Simulation summary

According to DFT-PBEsol, tetragonal Ba₄MgO₅ in I4/m has a formation energy of -2.46 eV atom⁻¹.
At the TM level, monoclinic MgCd₃Hf₄N₈ in C2 (remark: doubtful: it includes the strain energy of another functional's geometry) shows a formation energy of -0.90 eV atom⁻¹.
At the RPA@r2SCAN level, hexagonal TaMoC₂ in P6̄m2 shows a formation energy of -0.23 eV atom⁻¹.
According to PET-MAD-S 1.6 (machine-learned potential), CaAg4P2 in R-3m has a formation energy of -0.32 eV atom⁻¹.
At the DFT (r2SCAN) level, tetragonal Sb₃S₂ in I4/mmm (remark: doubtful: it includes the strain energy of another functional's geometry) shows a formation energy of 0.23 eV atom⁻¹.
At the BEEF-vdW level, trigonal ZrMo₃Se₂Te₆ in P3m1 shows a formation energy of -0.44 eV atom⁻¹.
According to DFT (r2SCAN), monoclinic Cs₂Cu₂HfSe₄ in C2 has a formation energy of -1.04 eV atom⁻¹.
At the DFT-PBEsol level, hexagonal Cu₆In₂BiSb in P6̄m2 shows a formation energy of 0.18 eV atom⁻¹.
According to DFT-PBEsol, rhombohedral Mn₃Fe₂Co₂ in R3m has a formation energy of 0.03 eV atom⁻¹.
At the WC level, BiInO3 in Pnma (remark: doubtful: it includes the strain energy of another functional's geometry) shows a formation energy of -1.41 eV atom⁻¹.
According to DFT-PBEsol, L12 NiPt₃ has a formation energy of -0.06 eV atom⁻¹.
At the DFT-PBEsol level, monoclinic Cd₄Bi₃SbO₁₄ in C2/m shows a formation energy of -1.06 eV atom⁻¹.
According to hybrid DFT (HSE06), orthorhombic ZrTi₂Pd₅ in Imm2 (remark: doubtful: it includes the strain energy of another functional's geometry) has a formation energy of -0.79 eV atom⁻¹.
According to hybrid DFT (HSE06), trigonal Sn₂Mg₂SSe₃ in P3m1 has a formation energy of -0.78 eV atom⁻¹.
At the DFT (r2SCAN) level, Cu3Au-type PtNi₃ (in the ferromagnetic phase) shows a formation energy of -0.09 eV atom⁻¹.
At the rMS-RPBEl level, tetragonal Ce₂FeNiN in P4/mmm shows a formation energy of -0.41 eV atom⁻¹.
According to PET-OMat-S (machine-learned potential), GaPd6Te in P4/mmm has a formation energy of -0.34 eV atom⁻¹.
At the DFT-PBEsol level, hexagonal Nb₃Ir₃Ge₂Si in P6̄2m shows a formation energy of -0.61 eV atom⁻¹.
According to optB88-vdW, tetragonal CsFe₂P₂ in I4/mmm (remark: doubtful: it includes the strain energy of another functional's geometry) has a formation energy of -0.57 eV atom⁻¹.
According to DFT (r2SCAN), orthorhombic Y₄As₃Bi in Cmmm has a formation energy of -1.63 eV atom⁻¹.
At the r2SCAN+D3(BJ) level, cubic CdAg₃ in Pm3̄m (remark: doubtful: it includes the strain energy of another functional's geometry) shows a formation energy of -0.05 eV atom⁻¹.
According to DFT (r2SCAN), rhombohedral HgMg₄SSe₄ in R3m has a formation energy of -1.24 eV atom⁻¹.
According to DFT (LDA), hexagonal PtAg₅ in P6̄2m (remark: doubtful: it includes the strain energy of another functional's geometry) has a formation energy of 0.03 eV atom⁻¹.
At the DFT-PBEsol level, trigonal YLuIn₂O₆ in P3̄m1 shows a formation energy of -2.60 eV atom⁻¹.
At the optPBE-vdW level, monoclinic NaAgTa₂N₄ in C2 (C2 configuration) (remark: doubtful: it includes the strain energy of another functional's geometry) shows a formation energy of -0.77 eV atom⁻¹.
At the SevenNet-0 (machine-learned potential) level, trigonal Ga₂Al₂NP₃ in P3m1 shows a formation energy of -0.44 eV atom⁻¹.
According to MACE-MPA-0 (machine-learned potential), orthorhombic ordered GeSe₀.₅Te₀.₅ in Pmn2₁ (remark: doubtful: it includes the strain energy of another functional's geometry) has a formation energy of -0.13 eV atom⁻¹.
At the BLYP level, monoclinic Li₃MgRu₄Zn₄ in Cm (remark: doubtful: it includes the strain energy of another functional's geometry) shows a formation energy of -0.06 eV atom⁻¹.
According to MACE-MPA-0 (machine-learned potential), orthorhombic CoGaAl₂ in Cmcm has a formation energy of -0.32 eV atom⁻¹.
At the DFT (r2SCAN) level, orthorhombic Hf₂ZnAl in Amm2 shows a formation energy of -0.34 eV atom⁻¹.
At the PET-OMat-S (machine-learned potential) level, trigonal CaMg₂AsSb in P3m1 shows a formation energy of -0.80 eV atom⁻¹.
According to DFT (r2SCAN), cubic Cs₂CdZnF₆ in Fm3̄m has a formation energy of -2.76 eV atom⁻¹.